1. In_Hf near the a-HfO2/a-InGa3Zn2O8 interface, 1.5 Å deep in the a-HfO2 layer measured from interface 1, bonded to 5 O: r²SCAN (remark: one site in one model; shallow levels aren't counted) stable defect charge from VBM to CBM of amorphous InGa3Zn2O8 -1 e